Crystal	Symmetry	Functional	Remark	E_f [eV atom⁻¹]	expt.
orthorhombic InAlAsSb	No. 25	GGA-PBEsol	doubtful: it includes the strain energy of another functional's geometry	-0.2	-
monoclinic Ca4CTeI2	No. 12	MACE-MPA-0 (machine-learned potential)	-	-1.1	-
hexagonal ZrCo6Si6	No. 191	r²SCAN	-	-0.5	-
orthorhombic TiTaSi4	No. 22	DFT-LDA	doubtful: it includes the strain energy of another functional's geometry	-0.6	-
trigonal ZrSiC2	No. 156	GGA-PBEsol	doubtful: it includes the strain energy of another functional's geometry	0.0	-
tetragonal CaOsO3	No. 140	r2SCAN+rVV10	doubtful: it includes the strain energy of another functional's geometry	-1.9	-
monoclinic YGaAl2N4	No. 10	GGA-PBE	doubtful: it includes the strain energy of another functional's geometry	-0.9	-
trigonal SiC (silicon carbide)	No. 156	GGA-PBEsol	-	-0.3	SiC (β, cubic, F-43m): formation enthalpy = -65.3 kJ/mol (298 K)
hexagonal Ta5P6	No. 193	GGA-PBE	doubtful: it includes the strain energy of another functional's geometry	-0.6	-
orthorhombic Tb2Ni3Sn9	No. 63	GGA-PBE	-	-0.2	-
rhombohedral MnFe2CoNi12	No. 166	GGA-PBEsol	-	-0.1	-
hexagonal SnSeTe	No. 187	rev-vdW-DF2	-	-0.1	-